Simulation summary

We ran BEEF-vdW on the Mn₂AuC(112̄0) surface (R3̄m) (8.6 Å film) and found that its workfunction is 4.50 eV.

We ran PBEsol+DMFT on the (001) surface of LiMnF4 (P21/c) (13.1 Å film) and found that its largest local d moment surviving at long times in the paramagnet is 3.928 Bohr magnetons and its largest instantaneous d-shell magnetic moment is 3.981 Bohr magnetons.

We ran MACE-MPA-0+D3(BJ) (machine-learned potential) on a neutral Te interstitial in Mo4S4Se3Te (Cm) (24-atom cell, from the pure elements) and found that its formation enthalpy is 2.82 eV.

We ran r²SCAN on ScNi₅Ga₇ (C2) and found that its unit-cell edge length a is 9.846 angstrom, its lattice constant b is 8.252 angstrom and its unit-cell parameter c is 4.988 angstrom.

When a neutral Cd vacancy (V_{Cd}) (site 3 of 3) in Cd₃Hg₃S₅Se (P1) (36-atom cell, from the pure elements) is calculated with r2SCAN+D3(BJ)-ATM, the formation enthalpy is 4.05 eV.

We ran r²SCAN on a neutral Ta vacancy (V_{Ta}) (site 2 of 3) in Ta₃CrAl₂C₂ (P3m1) (32-atom cell) and found that its near-Fermi-level density of states (DOS, window half-width ≈ 0.4 eV) is 0.423 states/eV per atom.

When Ba₂Pt₂In (C2/c) is calculated with r2SCAN+D3(BJ)-ATM, the near-Fermi-level density of states (DOS, window half-width ≈ 0.2 eV) is 0.372 states/eV per atom.

When ScHfPd₆ (P4/mmm) is calculated with vdW-DF-C09 (remark: doubtful), the near-Fermi-level density of states (DOS, window half-width ≈ 0.4 eV) is 0.324 states/eV per atom.

When a Cu-on-Pd substitution (Cu_{Pd}) (site 2 of 4) in Pd₉AgSn₂ (P4/mmm) (1 in 18) is calculated with optB88-vdW (remark: doubtful: it includes the strain energy of another functional's geometry), the substitution energy E_sub is 0.23 eV.

When the Sr₄Ag(010) surface (Fdd2) (7.5 Å film) is calculated with GGA-PBEsol, the near-Fermi-level density of states (DOS, window half-width ≈ 0.2 eV) is 0.950 states/eV per atom.

When a neutral Au vacancy (V_{Au}) in La₂Rh₂Au (Cmmm) (25-atom cell, from the pure elements) is calculated with r2SCAN+D3(BJ), the formation enthalpy is 2.16 eV.

We ran GGA-PBEsol on the KAuCl₂(100) surface (C2/m) (4.1 Å film) and found that its ionisation energy is 6.07 eV.